orthorhombic Ga3NAs2(1 0 0) (space group Imm2, #44), 7.5 Å thick by PBEsol → average distance from each atom to its closest neighbor 2.085 Å, distance between the top and bottom atomic planes of the slab 6.387 Å, separation of the closest pair of atoms 1.860 Å
orthorhombic hafnium pentatelluride (space group Cmcm, #63), sheet, thickness of 2 layers by PBE+D3(BJ) → average distance from each atom to its closest neighbor 2.891 Å, thickness excluding van der Waals radii 12.36 Å, average layer spacing d_avg 7.171 Å